Calculations on a Cl atom (bonded to Ti, and to Ga of the surface; one of 4 alike) of intact adsorbed TiCl4 on bare GaN(10-10) (coverage 1.01 per nm²) with HSE06 ΔSCF on r2SCAN+rVV10 geometries (remark: not checked against measurements; partly dissociated, with a bond stretched by over 18%) yield a Cl 2p3/2 binding energy shift relative to Cl bonded to Ti in gas-phase TiCl4 of -2.22 eV. With r2SCAN ΔSCF on r2SCAN+rVV10 geometries, we obtain for a Cl atom (bonded to Al) of intact adsorbed AlCl3 on bare monoclinic HfO2(001) (coverage 0.95 per nm²) (remark: not checked against measurements; the surface is metastable, as it has a lower form; at best metastable, as a reacted form is lower) a Cl 2p3/2 binding energy shift relative to Cl bonded to Al in gas-phase AlCl3 of -2.92 eV, a Cl 2p3/2 CLS in the initial-state approximation, relative to Cl bonded to Al in isolated AlCl3 molecules of -1.78 eV and a final-state relaxation contribution to the Cl 2p3/2 chemical shift from chlorine bonded to aluminum in the free AlCl3 molecule of -1.14 eV. With HSE06 ΔSCF on r2SCAN+rVV10 geometries, we obtain for a Cl atom (in Cl3Ta; bonded to Ta; accepting an H bond from O; Cl-Ta 2.37 Å) of the adsorbed product of the step O-H* + O-TaCl4* → (O)2TaCl3* + HCl (earlier: TaCl5 binds at O-H and loses Cl as HCl) on amorphous SiO2 with 4.1 OH per nm² (coverage 0.69 per nm²) (remark: not checked against measurements; one small patch, and a learned potential made the glass; the surface is metastable, as it has a lower form; the product may have lower forms) a Cl 2p3/2 core-electron binding-energy shift relative to molecular TaCl5 in the gas phase, Cl bound to Ta, mean over 5 atoms of -1.09 eV. Calculations on a Cl atom (bonded to W, and to 3 Mo of the surface; one of 2 alike) of intact adsorbed WCl5 on clean Mo(110) (surface concentration Γ = 0.89 nm⁻²) with PBEsol ΔSCF on r2SCAN+rVV10 geometries (remark: not checked against measurements; at best metastable, as a reacted form is lower) yield a Cl 2p3/2 binding energy shift relative to Cl bonded to H in gas-phase HCl (work function of the adsorbate-free surface added) of -3.07 eV. With r2SCAN ΔSCF on r2SCAN+rVV10 geometries, we obtain for a Cl atom (in Cl3Ti; bonded to Ti) of the adsorbed product of the step TiCl4 → TiCl3* + Cl* on bare AlN(10-10) surface (surface concentration Γ = 1.08 nm⁻²) (remark: not checked against measurements; the product may have lower forms) a Cl 2p3/2 binding energy shift relative to Cl bonded to Ti in gas-phase TiCl4 of -3.07 eV, a Cl 2p3/2 CLS in the initial-state approximation, relative to Cl bonded to Ti in isolated TiCl4 molecules of -1.81 eV and a final-state relaxation contribution to the Cl 2p3/2 chemical shift from chlorine bonded to titanium in the free TiCl4 molecule of -1.26 eV. Calculations on a Cl atom (in Cl3Si; bonded to Si; one of 2 alike) of the adsorbed product of the step SiCl3* → SiCl2* + Cl* (earlier: Si2Cl6 dissociates at its bond to SiCl3; SiCl3 = trichlorosilyl) on bare wurtzite ZnO(10-10) (coverage 0.75 per nm²) with HSE06 ΔSCF on r2SCAN+rVV10 geometries (remark: not checked against measurements; the product may have lower forms) yield a Cl 2p3/2 binding energy shift relative to Cl bonded to Si in gas-phase Si2Cl6 of -2.18 eV. With HSE06 ΔSCF on r2SCAN+rVV10 geometries, we obtain for a Cl atom (bonded to Mo; accepting an H bond from O; Cl-Mo 2.36 Å) of intact adsorbed MoO2Cl2 on amorphous Ta2O5 with 4.7 OH groups/nm² (surface concentration Γ = 0.79 nm⁻²) (remark: not checked against measurements; one small patch, and a learned potential made the glass; the surface is metastable, as it has a lower form) a Cl 2p3/2 binding energy shift relative to Cl bonded to Mo in gas-phase MoO2Cl2 of -3.16 eV. Calculations on a Cl atom (bonded to Ta; Cl-Ta 2.26 Å) of intact adsorbed TaCl5 on Si0.5Ge0.5(100)-(2×1) slab whose dimer atoms each carry one H (surface concentration Γ = 0.82 nm⁻²) with r2SCAN ΔSCF on r2SCAN+rVV10 geometries (remark: not checked against measurements; one random arrangement of the alloy) yield a Cl 2p3/2 core-electron binding-energy shift relative to molecular TaCl5 in the gas phase, Cl bound to Ta, mean over 5 atoms of -1.58 eV, a ΔEIS(Cl 2p3/2) relative to Cl bonded to Ta in gaseous TaCl5, averaged over 5 such Cl atoms of -0.18 eV and a final-state effect on the Cl 2p3/2 BE shift, referenced to Cl bonded to Ta in the gas-phase TaCl5 molecule (average of 5 such atoms) of -1.40 eV. With RPBE ΔSCF on r2SCAN+rVV10 geometries, we obtain for a Cl atom (in Cl4Mo; bonded to Mo, and to Ir of the surface; Cl-Mo 2.81 Å, Cl-surface Ir 2.40 Å) of reacted MoCl5 (split into Cl4Mo (on Ir and O) and Cl (on Ir)) on (111) surface of iridium with 25% of its fcc hollows occupied by oxygen in a 2×2 superstructure (surface concentration Γ = 0.98 nm⁻²) (remark: not checked against measurements; other products may be lower) a Cl 2p3/2 binding energy shift relative to Cl bonded to H in gas-phase HCl (work function of the adsorbate-free surface added) of -4.32 eV. Calculations on a Cl atom (bonded to Al, and to Zr of the surface; one of 2 alike) of intact adsorbed AlCl3 on pristine (-111) facet of m-ZrO2 (surface concentration Γ = 0.75 nm⁻²) with r2SCAN ΔSCF on r2SCAN+rVV10 geometries (remark: not checked against measurements; at best metastable, as a reacted form is lower) yield a Cl 2p3/2 binding energy shift relative to Cl bonded to Al in gas-phase AlCl3 of -2.08 eV, a Cl 2p3/2 CLS in the initial-state approximation, relative to Cl bonded to Al in isolated AlCl3 molecules of -0.64 eV and a final-state relaxation contribution to the Cl 2p3/2 chemical shift from chlorine bonded to aluminum in the free AlCl3 molecule of -1.44 eV. With PBEsol ΔSCF on r2SCAN+rVV10 geometries, we obtain for a Cl atom (bonded to 2 Cu of the surface) of the adsorbed product of the step MoCl5 → MoCl4* + Cl* on clean Cu(110) (surface concentration Γ = 0.93 nm⁻²) (remark: not checked against measurements; the product may have lower forms) a Cl 2p3/2 binding energy shift relative to Cl bonded to H in gas-phase HCl (work function of the adsorbate-free surface added) of -4.73 eV. Calculations on a Cl atom (in Cl3Si; bonded to Si; one of 2 alike) of reacted SiHCl3 (split into Cl3Si (on Pd) and H (on Pd)) on clean Pd(111) (surface concentration Γ = 0.95 nm⁻²) with PBEsol ΔSCF on r2SCAN+rVV10 geometries (remark: not checked against measurements; other products may be lower) yield a Cl 2p3/2 binding energy shift relative to Cl bonded to Si in gas-phase SiHCl3 (work function of the adsorbate-free surface added) of -2.94 eV. Calculations on a Cl atom (bonded to Si, and to Si of the surface) of intact adsorbed SiMe3Cl on bare 4H-SiC(11-20) (surface concentration Γ = 0.93 nm⁻²) with r2SCAN ΔSCF on r2SCAN+rVV10 geometries (remark: not checked against measurements; at best metastable, as a reacted form is lower) yield a Cl 2p3/2 binding energy shift relative to Cl bonded to Si in gas-phase trimethylchlorosilane of 0.49 eV, an initial-state part of the Cl 2p3/2 shift (relative to Cl bonded to Si in gaseous SiMe3Cl) of 2.45 eV and a final-state (screening) part of the Cl 2p3/2 shift (relative to Cl bonded to Si in gaseous SiMe3Cl) of -1.96 eV. Calculations on a Cl atom (bonded to Ti of the surface) of reacted SiH2Cl2 (split into ClH2Si (on O and Ti) and Cl (on Ti)) on pristine anatase TiO2(101) (surface concentration Γ = 0.86 nm⁻²) with PBEsol ΔSCF on r2SCAN+rVV10 geometries (remark: not checked against measurements; other products may be lower) yield a Cl 2p3/2 binding energy shift relative to Cl bonded to Si in gas-phase SiH2Cl2 of -3.11 eV. Calculations on a Cl atom (in AlCl2; bonded to Al, and to Al of the surface) of the adsorbed product of the step AlCl3 → AlCl2* + Cl* on bare Al(111) (coverage 0.91 per nm²) with r2SCAN ΔSCF on r2SCAN+rVV10 geometries (remark: not checked against measurements; the product may have lower forms) yield a Cl 2p3/2 binding energy shift relative to Cl bonded to Al in gas-phase AlCl3 (work function of the adsorbate-free surface added) of -3.22 eV, a Cl 2p3/2 BE shift, initial-state part (adsorbate-free surface WF added, reference: Cl bonded to Al in gas-phase AlCl3) of -0.33 eV and an electronic relaxation part of the work-function-corrected chlorine 2p3/2 XPS shift vs. Cl attached to Al in AlCl3 vapour (Φ of the adsorbate-free surface added) of -2.89 eV. With HSE06 ΔSCF on r2SCAN+rVV10 geometries, we obtain for a Cl atom (bonded to Ta; Cl-Ta 2.36 Å) of intact adsorbed TaCl5 on bare (0001) surface of α-Al2O3 (surface concentration Γ = 0.73 nm⁻²) (remark: not checked against measurements) a Cl 2p3/2 core-electron binding-energy shift relative to molecular TaCl5 in the gas phase, Cl bound to Ta, mean over 5 atoms of -2.56 eV. Calculations on a Cl atom (in Cl2MoO2; bonded to Mo; one of 2 alike) of reacted MoO2Cl2 (split into Cl2MoO (on O) and O (on Si)) on Si(111), with one OH on each top Si atom (coverage 0.87 per nm²) with r2SCAN ΔSCF on r2SCAN+rVV10 geometries (remark: not checked against measurements; an idealized termination; other products may be lower) yield a Cl 2p3/2 binding energy shift relative to Cl bonded to Mo in gas-phase MoO2Cl2 of -4.34 eV, a Cl 2p3/2 CLS in the initial-state approximation, relative to Cl bonded to Mo in isolated MoO2Cl2 molecules of -2.84 eV and a final-state relaxation contribution to the Cl 2p3/2 chemical shift from chlorine bonded to molybdenum in the free MoO2Cl2 molecule of -1.50 eV.